Simulation summary

| Compound | Space group | Theory | Result |
|---|---|---|---|
| orthorhombic TaWTcC<sub>2</sub>N | Amm2, #38 | r2SCAN meta-GGA | bulk modulus B<sub>0</sub> 382 GPa |
| monoclinic ScZr<sub>11</sub>N<sub>16</sub> | Cm, #8 | r2SCAN meta-GGA | net magnetization 0.00 μB per atom |
| Cu2WTe4 | I-43m | HSE06 hybrid DFT | computed direct band gap 1.08 eV; computed E<sub>g</sub> (with SOC) 0.98 eV |
| Mg6CoO7 | R-3 | HSE06, of the electrons alone, at long wavelengths | n 1.787; birefringence magnitude 0.000 |